Computed values

| Crystal | Symmetry | Functional | Result |
|---|---|---|---|
| orthorhombic As7Ga8Sb | Pmm2 | HSE06 | computed band gap with SOC 0.79 eV |
| LiMg15Al2Te18 | P-1 | HSE06 | computed band gap with SOC 2.87 eV |
| monoclinic Ag2AlGa3H2O8 | Pm | HSE06 | computed band gap with SOC 3.10 eV |
| orthorhombic Hf15IrNbO48Ti7 | Cmm2 | r2SCANh | computed band gap with SOC 1.82 eV; D_calc 7.97 g/cc; energy relative to the most stable decomposition products 59 meV per atom |
| hexagonal Rb3S32Ta3W13 | P-6 | HSE06 | computed band gap with SOC 1.88 eV |
| trigonal C12GeSi11 | P31m | HSE06 | computed band gap with SOC 3.06 eV |
| monoclinic As32NiOs15 | C2/m | HSE06 | computed band gap with SOC 1.15 eV |
| triclinic Cd15Ge16N32Pb | P1 | r2SCANh | computed band gap with SOC 1.25 eV; D_calc 6.92 g/cc; energy relative to the most stable decomposition products 27 meV per atom |